r²SCAN gives the (01-11) surface of Cs2PbF6 (P-3m1) a surface energy of 0.17 J/m².

r²SCAN+rVV10 gives a HfSn2Se4(210) slab (Pbam) a surface energy of 0.21 J/m².